Crystal; Case; Theory; Remark; Number of electrons accepted from the defect by the atoms of the bottom electrode itself, from Bader charge analysis; Defect-to-top-electrode electron transfer (Bader, electrode atoms only)
metal-ferroelectric-metal stack of (111)-oriented Pca2_1 Hf0.5Zr0.5O2 and Pt(111) electrodes at zero bias; 6 cation planes thick, ordered alloy, fcc Pt strained to fit the film, abrupt single-domain model, polarization counted from cubic fluorite, polarized from bottom to top, with one O vacancy just under cation plane 2 from the bottom (by its place in the cubic fluorite), on a site that is threefold in the bulk, one per 45 Å², neutral cell; r2SCAN+rVV10; "not checked against measurements; an electrode reconstructed; the defect may be spread over several sites"; 0.91; 0.03
a shorted capacitor of polar (Pca21) Hf0.5Zr0.5O2 (111) between Rh(111) electrodes; 6 cation planes thick, ordered alloy, fcc Rh strained to fit the film, abrupt single-domain model, polarization counted from cubic fluorite, polarized from bottom to top, with one O vacancy just above cation plane 4 from the bottom (by its place in the cubic fluorite), on a site that is threefold in the bulk, one per 45 Å², neutral cell; r2SCAN+rVV10; "not checked against measurements; the defect may be spread over several sites"; 0.65; 0.18